Formula; Symmetry; Functional; Remark; Calculated bandgap [eV]
RbGaPH; P3m1; HSE06; -; 2.5
EuNiAmSbO6; F-43m; HSE06; -; 0.0
C14H17BrN2; P2_1; HSE06; -; 4.8
(NH4)2MgF4; P2_1/c; HSE06; -; 8.6
Na2HgGeS4; I-4; r2SCAN+rVV10; -; 2.3
TaNi2Te2Se; P2_1/m; r2SCAN+rVV10; -; 0.0
Tl2CaCdF6; P4/mmm; HSE06; -; 5.5
YCu2Zn; Pnma; r2SCAN; -; 0.0
ZnScInO4; Imma; HSE06; -; 4.1
ScSb; P6_3/mmc; HSE06; -; 0.0
Cs4CaPu3O12; Im-3m; HSE06; -; 1.9
RbH2PO4·H2O; P2_1/c; HSE06; -; 7.2
CsScSe2; R-3m; HSE06; -; 2.2
C16H22O2; P-1; HSE06; -; 5.2
Fe2IrO6; Pnnm; HSE06; -; 1.6
MnScBr6; C2/m; r2SCAN+U+rVV10; -; 0.0
PbBPO5; P3_121; HSE06; -; 6.1
Na3MnIn3O8; R-3m; HSE06; -; 3.7
Ca2YScS4; P2/m; HSE06; -; 0.0
BaAcPuO6; P-31c; HSE06; -; 3.2
Na3Ce2ScSe6; C2/m; HSE06; -; 2.7
IrPTe; Pca21; r2SCAN; -; 0.9
PrPdI; P-3m1; HSE06; 4f levels left out; 0.8
SrGaF6; R-3m; HSE06; -; 0.0